DFT results

LDA run on Ga2PAs [C2], Ge substituting for P (site 3 of 3), 1 in 9 (remark: doubtful: it includes the strain energy of another functional's geometry) finished: energy of substitution = 1.31 eV